Calculated properties

Within r²SCAN+rVV10, LiIn2Al2As3Se2 in I-4m2 is found to have a modulus of elasticity in shear of 26 GPa and an E-modulus of 67 GPa.
Within DFT (PBEsol), Ba16Sr7PtU8O48 in I4/mmm is found to have a formation energy per atom of -3.0 eV atom⁻¹.
The (0001) surface plane of CsLi3Ba4As3 in P3m1 was studied in r²SCAN+rVV10, where its surface energy per unit area equals 0.1 J/m².
The (101) surface of RaCO3 in Pnma was studied in r²SCAN+rVV10, where its ionisation energy equals 5.0 eV.
Within r2SCAN meta-GGA, ThWCoSi2 in Cccm is found to have a B_0 of 151 GPa.
Within r²SCAN+rVV10, HgZn2Be2Te5 in I-4m2 is found to have a formation energy per atom of -0.4 eV atom⁻¹.
Within r²SCAN+U, BaLa2MnO5 in I4/mcm is found to have a highest magnetic moment on any atom of 3.88 μ_B, a volume magnetization μ_0M of 0.00 T and a lowest energy among non-FM spin configurations, referenced to FM of -12 meV per magnetic atom.
Cr3Te2Se2 in C2/m was studied in r2SCAN meta-GGA, where its atomic volume equals 23 Å³/atom.
The (01-12) surface plane of Pt2In3 in P-3m1 was studied in r2SCAN meta-GGA, where its E_vac − E_F equals 4.2 eV.
Within r²SCAN+U+rVV10, the (110) surface of Ti2O3F2 in Cmmm is found to have a surface energy per unit area of 0.8 J/m².
SrThPd6 in P4/mmm was studied in r2SCAN meta-GGA, where its net magnetization equals 0.0 μB per atom.
The (1 0 0) surface plane of B3AsP2 in Cmc21 was studied in r2SCAN meta-GGA, where its surface energy per unit area equals 1.5 J/m².
Within r²SCAN+rVV10, Bi3SbS6 in Pm is found to have a modulus of elasticity in shear of 12 GPa and an E-modulus of 32 GPa.
The (0 0 1) surface plane of CeOsSi in P4/nmm was studied in r2SCAN meta-GGA, where its E_vac − E_F equals 2.2 eV.
Within HSE06 hybrid DFT, cubic PbZrO3 in Pm-3m is found to have a net magnetization of 0.0 μB per atom.
La12OCl34 in Pm was studied in HSE06 hybrid DFT, where its calculated bandgap energy equals 5.6 eV.
Within the study of a defect (r²SCAN+rVV10, against HSE06's band edges), interstitial H in CuHgBeAlTe4 in I-4 is found to have a ΔE_f of the defect at midgap under optimal growth conditions for its formation of 1.66 eV.
Within r²SCAN+rVV10, Bi2Se2S in R-3m is found to have a volumetric mass density of 7.20 g/cc, an energy above the convex hull of competing phases of -1 meV/atom and an E_coh of 3.16 eV atom⁻¹.
The (0001) surface plane of TbNiSiH2 in P63/mmc (ISPIN = 1) was studied in r2SCAN meta-GGA, where its surface energy per unit area equals 1.7 J/m².
Within r²SCAN+rVV10, Y5Ta2O12 in C2/m is found to have a modulus of elasticity in shear of 75 GPa and an E-modulus of 195 GPa.
Zr2Re7N14 in Cmcm was studied in r2SCAN meta-GGA, where its net magnetization equals 0.0 μB per atom.
ZnH(OH) in P21 was studied in r²SCAN+rVV10, where its B_0 equals 26 GPa.
Within r2SCAN meta-GGA, ErPt in P63/mmc is found to have a B_0 of 115 GPa.
The (1 0 1) surface plane of ZnGaAl2SiN5 in P21 was studied in r2SCAN meta-GGA, where its surface energy per unit area equals 2.1 J/m².